Simulation summary

[r²SCAN] ordered In₀.₅Ga₀.₅As₀.₅Sb₀.₅ (P222₁, #17), Sb-site Te, 1 of 8 replaced: length of lattice vector a = 6.141 Å, lattice parameter b = 6.162 Å, c-axis lattice parameter = 6.127 Å, average distance from the impurity site to the 4 nearest atoms = 2.825 Å, change in cell volume per atom = 1.022 %
[r²SCAN] ordered In₀.₅Al₀.₅As₀.₅Sb₀.₅ (P3m1, #156), (112̄0) slab, 6.5 Å slab: surface formation energy = 0.5 J/m2
[GGA-PBEsol] Ni₉Ga₃BC₂ (P3̄m1, #164): calculated energy gap = 0.0 eV
[DD-RSH-CAM] La3AlO6 (Cmc21): calculated largest energy gap near the Fermi level = 7.239 eV, calculated gap between the highest occupied and lowest unoccupied levels = 7.239 eV
[r²SCAN] Nb₈FeS₉ (R3m, #160), distant pair: density of states within about 0.4 eV of the Fermi energy = 0.575 states/eV per atom, spin polarization near EF = -15.11 %, total spin moment ms of the cell = 5.398 μB, maximum spin magnetic moment on a single atom = 3.156 μB
[HISS] Sc4Zr5 (I4/mmm), (110) surface, 13.5 Å film: density of states within about 0.2 eV of the Fermi energy = 0.855 states/eV per atom
[GGA-PBEsol] ordered Hf₀.₅Zr₀.₅NbSn (I4mm, #107): volume per atom = 20 A^3/atom
[r²SCAN] Ta₂Mn₃Ge (P6₃/mmc, #194), neutral Ta-site vacancy, supercell size: 36 atoms: density of states within about 0.4 eV of the Fermi energy = 0.810 states/eV per atom, spin polarization near EF = 3.63 %, total spin moment ms of the cell = 28.19 μB, maximum spin magnetic moment on a single atom = 2.234 μB